DFT results

According to ωB97M-V/SMD//B3LYP-D4, the first intermediate in the aqueous cleavage of the Si-O bond of Si(CH3)(OH)2-OSiH3 (a cluster model of a low-k organosilicate) by H2O2 (keeping its O-O bond) (3 further explicit waters, etchant at 1 mol/L, associative path; at this point: adduct) has a WBI of the Si–O bond to the leaving group of 0.56, an IAO atomic charge at the Si centre of 1.77 e and an IAO-derived partial atomic charge on the O being displaced of -1.04 e.

According to r²SCAN+rVV10, a polar Pca2_1 HfO2(001) slab between two NiSi2(110) electrodes held at the same potential (8 cation planes thick, fluorite-type NiSi2 strained to fit the film, abrupt single-domain model, polarization counted from cubic fluorite, polarized from bottom to top, with one O moved from the film's outermost layer into the electrode at the top interface, one per 79 Å², neutral cell, planes counted from the interface that the polarization points away from) (remark: not checked against measurements) has a defect-induced band shift in cation layer 7 with respect to the Fermi level of 0.04 eV and a defect-induced band shift in cation layer 8 with respect to the Fermi level of 0.10 eV.

According to DFT (PBEsol), Nd-doped polar orthorhombic ZrO2 (Pca2₁) with Nd on 6.25% of cation sites and charge-compensating vacancies on 1.56% of O sites ((111) film at 0% biaxial strain, one quasi-random Zr30Nd2O63 cell, uniform polarization reversal with oxygen crossing the cation planes, through Pbcm) (remark: the same calculation in r2SCAN+rVV10 missed its lab check; real films switch at far lower fields) has an intrinsic coercive field from the maximum slope of the switching path, forward of 15.4 MV/cm and an intrinsic coercive field from the maximum slope of the switching path, backward of 14.6 MV/cm.

According to r²SCAN ΔSCF on r²SCAN+rVV10 geometries, a surface Ir atom (bonded to 9 Ir, and to 2 C of the adsorbate; 0.2 Å above the adsorbate-free surface's top heavy atom) beside intact adsorbed Ir(acac)3 on bare Ir(111) surface (coverage 0.63 per nm²) (remark: its lab check passed, but had no case like this) has an Ir 4f7/2 BE (vs. E_F, one-point calibration to experiment) of 60.70 eV, a ΔE_B(Ir 4f7/2) relative to the substrate line of -0.11 eV, an initial-state term of ΔE_B(Ir 4f7/2) relative to the substrate line of -0.35 eV and an Ir 4f7/2 core-level shift from the substrate line (final-state part only) of 0.24 eV.

According to DD-RSH-CAM, a N_i center in zinc-blende ZnS (space group F-43m) (remark: a lower state may be missing; this method missed its lab check) has a (+/0) defect level above the top of the valence band of 1.58 eV, a (+/0) defect level below the bottom of the conduction band of 2.52 eV, a (0/−) defect level above the top of the valence band of 2.96 eV and a (0/−) defect level below the bottom of the conduction band of 1.13 eV.

According to r²SCAN+rVV10, the band of the bend of OH bonded to Si (mixed with the Si-O stretch of OH bonded to Si; motion of the slab's own bonds; 3 modes per cell) at the reacting site after the step O-SiMe3* + HfCl4 → O-HfCl3* + SiMe3Cl (earlier: SiMe3(NMe2) binds at O-H and loses NMe2 as HNMe2) on Q³ α-cristobalite SiO2(101) surface (4.9 SiOH nm⁻²) (1.6 nm² cell) (remark: such values missed their lab check in r2SCAN+rVV10; the product may have lower forms; less sure, as it couples to atoms that were held) has an intensity-weighted harmonic frequency ΣI_iω_i/ΣI_i of 878 cm^-1.

At the TASK level, near-interface N vacancy in Si3N4/Si(111) (5.4 Å into the amorphous Si3N4 from interface 1, at a site bonded to 3 Si) (remark: one site in one model; one charge is only metastable; the same calculation in HSE06 missed its lab check) shows a thermodynamic transition level ε(+1/0) relative to the Si valence band maximum of 1.17 eV.

At the LAK on r²SCAN geometries level, an In atom (bonded to 4 O and 2 H; to 5 O without the defect; 2.00 Å from the defect) at an O vacancy holding two H (charge 0; as two H on metals; the missing O was bonded to 2 In and 2 Zn; nearest metals Zn at 1.9 Å, In at 2.4 Å, Zn at 2.6 Å, In at 2.8 Å and Zn at 3.0 Å) in amorphous indium zinc oxide with an atomic In:Zn ratio of 1:2 (remark: such values missed their lab check, which had only other elements; a learned potential made the glass; the sign means little, as η is near 1) shows a ¹¹⁵In quadrupole coupling C_Q (eQV_zz/h) of 193 MHz.

According to rev-vdW-DF2, CHCHNH adsorbed on Al-terminated Ni2Al3(10-11) has a total net Bader charge summed over the adsorbate atoms of -1.58 e, a work function change upon adsorption at one adsorbate per 1.21 nm² of -0.33 eV and a highest adsorbate normal-mode frequency (harmonic approximation) of 3428 cm^-1.

At the RPBE at r²SCAN's lattice level, O_F-O_F in cubic CaF2 (charge 0, D2h symmetry, local vibrational mode: the highest of 3, mainly a stretch of O-O) shows a harmonic wavenumber of 782 cm^-1.

According to PBE0-D3(BJ)/SMD//B3LYP-D4, the Si-O bond-breaking step in wet etching of Al silicate by aqueous HF (cluster model Si(OH)3-OAl(OH)2(H2O)) (3 further explicit waters, etchant at 1 mol/L, associative path) (remark: this method missed its lab check; includes the metal's uptake of water; the metal may hold too few waters; forms with a further bridge, which can be much lower, were left out) has a G_rel of the 1st TS (forming Si–F bond, 25 °C, zero at separated reactants) of 28.4 kJ mol⁻¹ and a relative Gibbs energy of intermediate 1 (adduct, 25 °C, separated reactants = 0) of 22.5 kJ mol⁻¹.

At the HSE06 ΔSCF on r²SCAN+rVV10 geometries level, a surface Al atom (bonded to 3 N, and to F of the adsorbate; level with the adsorbate-free surface's top heavy atom; one of 4 alike) beside reacted MoF6 (split into F4Mo (on Al and N) and 2 × F (on Al)) on clean AlN(10-10) (coverage 1.08 per nm²) (remark: its lab check passed, but had no case like this; its calibration, in a metal, may not carry over; other products may be lower) shows an E_B(Al 2p3/2) (adsorbate-free surface E_vac = 0, calibrated to one experimental line) of 78.01 eV.

At the r²SCAN on r²SCAN+rVV10 geometries level, intact adsorbed BH3 on Si0.5Ge0.5(100)-(2×1), with one H on each dimer atom (coverage 0.82 per nm²) (remark: one random arrangement of the alloy) shows an adsorbate-induced VL shift vs. the surface before adsorption of 0.23 eV.

According to r²SCAN+rVV10, polar orthorhombic ZrO2 (No. 29) with 3.12% of the anions replaced by C and 3.12% of the O sites vacant to balance charge (stress-free, Zr32C2O60 cell, uniform polarization reversal with the polar and spacer layers swapping roles) (remark: this method missed its lab check; real films switch at far lower fields) has an intrinsic coercive field from the maximum slope of the switching path, forward of 7.6 MV/cm and an intrinsic coercive field from the maximum slope of the switching path, backward of 2.4 MV/cm.

At the DFT (PBEsol) level, polar orthorhombic (Pca21) Hf0.5Zr0.5O2 with uncompensated vacancies on 1.56% of the O sites ((001) film at +2% biaxial strain, one quasi-random Hf16Zr16O63 cell, uniform polarization reversal with the polar and spacer layers swapping roles) (remark: not checked against measurements) shows a polarisation switching barrier of 25.6 meV per formula unit, a ΔE between final and initial polarization states, E_final − E_initial, with dopants kept on their original sites of 9.4 meV per formula unit and a switched charge density along c divided by two (P_s) of 47.6 μC cm⁻².

According to RPBE//rev-vdW-DF2, HCOOH* → CHOH* + O* on acac-precovered Ru(10-15) (1.8 acac/nm²) (1.69 nm² cell, acac: acetylacetonate) (remark: not checked against measurements) has a ΔE_rxn (species adsorbed separately) of -0.90 eV.